DFT results

At the DD-r²SCAN level, Fe on Ge's site in rutile GeO2 (space group P42/mnm) (in its lowest form at each charge) (remark: the supercell may bias an open shell's anisotropy; not checked against measurements) shows an algebraically smallest eigenvalue of Pij, the elastic dipole tensor, in the -1 charge state with EF at the valence-band edge (positive if the crystal expands) of 4.9 eV, an intermediate principal value of the elastic dipole tensor (positive = expansive) for charge state -1, Fermi level at the VBM of 10.5 eV and a maximum eigenvalue of the elastic dipole tensor Pij for q = -1 and EF = E_VBM (positive = expansive) of 11.1 eV. At the r2SCAN level, F on N's site next to Zn on Ga's site in wurtzite GaN (space group P63mc) (in its lowest form at each charge) (remark: not checked against measurements) shows an algebraically smallest eigenvalue of Pij, the elastic dipole tensor, in the -1 charge state with EF at the valence-band edge (positive if the crystal expands) of -0.6 eV, an intermediate principal value of the elastic dipole tensor (positive = expansive) for charge state -1, Fermi level at the VBM of 8.5 eV and a maximum eigenvalue of the elastic dipole tensor Pij for q = -1 and EF = E_VBM (positive = expansive) of 14.7 eV. According to HSEsol, the vacancy–Sc complex (VMg–ScMg) in MgO (magnesium monoxide) (ground-state configuration in each charge state) (remark: not checked against measurements) has an algebraically smallest eigenvalue of Pij, the elastic dipole tensor, in the -1 charge state with EF at the valence-band edge (positive if the crystal expands) of 4.8 eV, an intermediate principal value of the elastic dipole tensor (positive = expansive) for charge state -1, Fermi level at the VBM of 5.8 eV and a maximum eigenvalue of the elastic dipole tensor Pij for q = -1 and EF = E_VBM (positive = expansive) of 6.3 eV. According to DD-r²SCAN, the Ta–Ca complex (TaZr–CaZr) in monoclinic zirconium(IV) oxide (space group P21/c) (ground-state configuration in each charge state) (remark: the supercell may bias an open shell's anisotropy; not checked against measurements) has an algebraically smallest eigenvalue of Pij, the elastic dipole tensor, in the -2 charge state with EF at the valence-band edge (positive if the crystal expands) of 2.7 eV, an intermediate principal value of the elastic dipole tensor (positive = expansive) for charge state -2, Fermi level at the VBM of 5.0 eV and a maximum eigenvalue of the elastic dipole tensor Pij for q = -2 and EF = E_VBM (positive = expansive) of 13.7 eV. At the r2SCAN level, the N–Au complex (NSi–AuSi) in Si (elemental silicon) (ground-state configuration in each charge state) (remark: the spin is unsure) shows a P_min (q = 0), lowest principal value of the elastic dipole tensor Pij (P > 0 for expansion) of -15.3 eV, an intermediate eigenvalue of the elastic dipole tensor in charge state 0 (positive for lattice expansion) of -15.3 eV and a highest principal component of the elastic dipole tensor, P_max (charge state 0, positive for expansion of the host) of -1.5 eV. At the r2SCAN level, In on P's site in zinc-blende InP (space group F-43m) (in its lowest form at each charge) (remark: the spin is unsure) shows a P_min (q = 0), lowest principal value of the elastic dipole tensor Pij (P > 0 for expansion) of 5.7 eV, an intermediate eigenvalue of the elastic dipole tensor in charge state 0 (positive for lattice expansion) of 6.9 eV and a highest principal component of the elastic dipole tensor, P_max (charge state 0, positive for expansion of the host) of 11.5 eV. According to HSE06, the Si–O complex (SiGa–OAs) in GaAs (gallium monoarsenide) (ground-state configuration in each charge state) has an algebraically smallest eigenvalue of Pij, the elastic dipole tensor, in the +2 charge state with EF at the valence-band edge (positive if the crystal expands) of -8.1 eV, an intermediate principal value of the elastic dipole tensor (positive = expansive) for charge state +2, Fermi level at the VBM of 2.4 eV and a maximum eigenvalue of the elastic dipole tensor Pij for q = +2 and EF = E_VBM (positive = expansive) of 3.2 eV. According to DD-r²SCAN, B on C's site next to O on C's site in C (space group Fd-3m) (in its lowest form at each charge) has a P_min (q = 0), lowest principal value of the elastic dipole tensor Pij (P > 0 for expansion) of 2.8 eV, an intermediate eigenvalue of the elastic dipole tensor in charge state 0 (positive for lattice expansion) of 3.6 eV and a highest principal component of the elastic dipole tensor, P_max (charge state 0, positive for expansion of the host) of 27.2 eV. At the r2SCAN level, the vacancy–Sc complex (VO–ScHf) in HfZrO4 (hafnium zirconate) (space group Pc) (ordered alloy, lowest-energy configuration for each charge state) (remark: not checked against measurements) shows an algebraically smallest eigenvalue of Pij, the elastic dipole tensor, in the -1 charge state with EF at the valence-band edge (positive if the crystal expands) of -3.9 eV, an intermediate principal value of the elastic dipole tensor (positive = expansive) for charge state -1, Fermi level at the VBM of -3.0 eV and a maximum eigenvalue of the elastic dipole tensor Pij for q = -1 and EF = E_VBM (positive = expansive) of 2.1 eV. According to DD-r²SCAN, the Ta–Sc complex (TaHf–ScHf) in ferroelectric orthorhombic hafnium(IV) oxide (ground-state configuration in each charge state) (remark: the supercell may bias an open shell's anisotropy; not checked against measurements) has an algebraically smallest eigenvalue of Pij, the elastic dipole tensor, in the +1 charge state with EF at the valence-band edge (positive if the crystal expands) of -8.6 eV, an intermediate principal value of the elastic dipole tensor (positive = expansive) for charge state +1, Fermi level at the VBM of -2.5 eV and a maximum eigenvalue of the elastic dipole tensor Pij for q = +1 and EF = E_VBM (positive = expansive) of -0.4 eV. According to r2SCAN, an Ir dopant on a Zn site (IrZn) in ZnO (zinc monoxide) (ground-state configuration in each charge state) (remark: not checked against measurements) has an algebraically smallest eigenvalue of Pij, the elastic dipole tensor, in the +3 charge state with EF at the valence-band edge (positive if the crystal expands) of 12.8 eV, an intermediate principal value of the elastic dipole tensor (positive = expansive) for charge state +3, Fermi level at the VBM of 18.7 eV and a maximum eigenvalue of the elastic dipole tensor Pij for q = +3 and EF = E_VBM (positive = expansive) of 18.7 eV. At the HSE06 level, the Y–Al complex (YTi–AlTi) in anatase titanium(IV) oxide (space group I41/amd) (ground-state configuration in each charge state) (remark: not checked against measurements) shows an algebraically smallest eigenvalue of Pij, the elastic dipole tensor, in the -2 charge state with EF at the valence-band edge (positive if the crystal expands) of 13.3 eV, an intermediate principal value of the elastic dipole tensor (positive = expansive) for charge state -2, Fermi level at the VBM of 19.5 eV and a maximum eigenvalue of the elastic dipole tensor Pij for q = -2 and EF = E_VBM (positive = expansive) of 20.4 eV. According to DD-r²SCAN, the S–P complex (SO–PSi) in alpha-quartz silicon(IV) oxide (space group P3221) (ground-state configuration in each charge state) (remark: not checked against measurements) has an algebraically smallest eigenvalue of Pij, the elastic dipole tensor, in the +1 charge state with EF at the valence-band edge (positive if the crystal expands) of -2.3 eV, an intermediate principal value of the elastic dipole tensor (positive = expansive) for charge state +1, Fermi level at the VBM of 1.1 eV and a maximum eigenvalue of the elastic dipole tensor Pij for q = +1 and EF = E_VBM (positive = expansive) of 7.2 eV. At the HSE06 level, the O–S complex (O_i–S_C) in 4H-carborundum (ground-state configuration in each charge state) (remark: not checked against measurements) shows a P_min (q = 0), lowest principal value of the elastic dipole tensor Pij (P > 0 for expansion) of 23.8 eV, an intermediate eigenvalue of the elastic dipole tensor in charge state 0 (positive for lattice expansion) of 24.9 eV and a highest principal component of the elastic dipole tensor, P_max (charge state 0, positive for expansion of the host) of 28.5 eV. According to HSE06, the Sn–C complex (SnIn–CO) in bixbyite diindium trioxide (space group Ia-3) (ground-state configuration in each charge state) (remark: the supercell may bias an open shell's anisotropy; not checked against measurements) has a P_min (q = 0), lowest principal value of the elastic dipole tensor Pij (P > 0 for expansion) of 2.3 eV, an intermediate eigenvalue of the elastic dipole tensor in charge state 0 (positive for lattice expansion) of 2.8 eV and a highest principal component of the elastic dipole tensor, P_max (charge state 0, positive for expansion of the host) of 5.6 eV. At the HSE06 level, Sn on Ga's site next to Zn on Ga's site in beta-Ga2O3 (space group C2/m) (in its lowest form at each charge) (remark: not checked against measurements) shows a P_min (q = 0), lowest principal value of the elastic dipole tensor Pij (P > 0 for expansion) of 9.8 eV, an intermediate eigenvalue of the elastic dipole tensor in charge state 0 (positive for lattice expansion) of 11.5 eV and a highest principal component of the elastic dipole tensor, P_max (charge state 0, positive for expansion of the host) of 12.4 eV. According to HSE06, a Pt dopant on an Al site (PtAl) in alpha-aluminum(III) oxide (ground-state configuration in each charge state) (remark: not checked against measurements) has an algebraically smallest eigenvalue of Pij, the elastic dipole tensor, in the +1 charge state with EF at the valence-band edge (positive if the crystal expands) of 8.0 eV, an intermediate principal value of the elastic dipole tensor (positive = expansive) for charge state +1, Fermi level at the VBM of 8.0 eV and a maximum eigenvalue of the elastic dipole tensor Pij for q = +1 and EF = E_VBM (positive = expansive) of 15.0 eV. At the HSE06 level, the vacancy–Nb complex (VSn–NbSn) in rutile tin(IV) oxide (most stable configuration on the diffusion path) (remark: not checked against measurements) shows an algebraically smallest eigenvalue of Pij, the elastic dipole tensor, in the -3 charge state with EF at the valence-band edge (positive if the crystal expands) of 5.4 eV, an intermediate principal value of the elastic dipole tensor (positive = expansive) for charge state -3, Fermi level at the VBM of 10.9 eV and a maximum eigenvalue of the elastic dipole tensor Pij for q = -3 and EF = E_VBM (positive = expansive) of 11.9 eV. According to DD-r²SCAN, Cd on Ga's site next to Si on Ga's site in zinc-blende GaP (space group F-43m) (in its lowest form at each charge) (remark: not checked against measurements) has a P_min (q = 0), lowest principal value of the elastic dipole tensor Pij (P > 0 for expansion) of 2.4 eV, an intermediate eigenvalue of the elastic dipole tensor in charge state 0 (positive for lattice expansion) of 2.9 eV and a highest principal component of the elastic dipole tensor, P_max (charge state 0, positive for expansion of the host) of 3.1 eV. At the HSE06 level, the Mg–Ca complex (MgAl–CaLa) in rhombohedral lanthanum aluminium oxide (space group R-3c) (ground-state configuration in each charge state) (remark: rough, as the host's stress is far from linear; the pair may not be bound; not checked against measurements) shows an algebraically smallest eigenvalue of Pij, the elastic dipole tensor, in the -2 charge state with EF at the valence-band edge (positive if the crystal expands) of 7.6 eV, an intermediate principal value of the elastic dipole tensor (positive = expansive) for charge state -2, Fermi level at the VBM of 7.9 eV and a maximum eigenvalue of the elastic dipole tensor Pij for q = -2 and EF = E_VBM (positive = expansive) of 7.9 eV. According to HSE06, the vacancy–Si complex (VN–SiB) in cubic BN (boron nitride) (space group F-43m) (ground-state configuration in each charge state) (remark: not checked against measurements) has a P_min (q = 0), lowest principal value of the elastic dipole tensor Pij (P > 0 for expansion) of -13.1 eV, an intermediate eigenvalue of the elastic dipole tensor in charge state 0 (positive for lattice expansion) of 18.4 eV and a highest principal component of the elastic dipole tensor, P_max (charge state 0, positive for expansion of the host) of 18.4 eV. At the HSE06 level, the S–Ga complex (SN–GaAl) in AlN (aluminium nitride) (ground-state configuration in each charge state) (remark: not checked against measurements) shows an algebraically smallest eigenvalue of Pij, the elastic dipole tensor, in the -1 charge state with EF at the valence-band edge (positive if the crystal expands) of 23.7 eV, an intermediate principal value of the elastic dipole tensor (positive = expansive) for charge state -1, Fermi level at the VBM of 27.9 eV and a maximum eigenvalue of the elastic dipole tensor Pij for q = -1 and EF = E_VBM (positive = expansive) of 28.2 eV. At the HSE06 level, a W dopant on a Cd site (WCd) in CdTe (cadmium(II) telluride) (ground-state configuration in each charge state) (remark: not checked against measurements) shows a P_min (q = 0), lowest principal value of the elastic dipole tensor Pij (P > 0 for expansion) of -4.1 eV, an intermediate eigenvalue of the elastic dipole tensor in charge state 0 (positive for lattice expansion) of -0.4 eV and a highest principal component of the elastic dipole tensor, P_max (charge state 0, positive for expansion of the host) of -0.4 eV. According to DD-r²SCAN, the Zr–Al complex (ZrLa–AlLa) in hexagonal lanthanum sesquioxide (space group P-3m1) (ground-state configuration in each charge state) (remark: not checked against measurements) has an algebraically smallest eigenvalue of Pij, the elastic dipole tensor, in the -1 charge state with EF at the valence-band edge (positive if the crystal expands) of -15.6 eV, an intermediate principal value of the elastic dipole tensor (positive = expansive) for charge state -1, Fermi level at the VBM of -8.9 eV and a maximum eigenvalue of the elastic dipole tensor Pij for q = -1 and EF = E_VBM (positive = expansive) of -1.7 eV. According to PBEsol, the He interstitial (He_i) in Nb (columbium) (most stable configuration on the diffusion path) (remark: this method missed its lab check) has a lowest eigenvalue of the elastic dipole tensor (positive for lattice expansion) of 6.7 eV, an intermediate eigenvalue of the elastic dipole tensor (positive for lattice expansion) of 6.7 eV and a highest principal component of the elastic dipole tensor, P_max (positive for expansion of the host) of 7.9 eV.